First-principles data

near-interface V_S–H defect in an a-Al<sub>2</sub>O<sub>3</sub>/ML MoS<sub>2</sub> stack, d = 1.5 Å from interface 1 into ML MoS<sub>2</sub> / HSE06+D3(BJ) (remark: one site in one model; this method missed its lab check) / isotropic part of the 95Mo hyperfine tensor at the atom with the largest spin, charge state -1: 28.4 MHz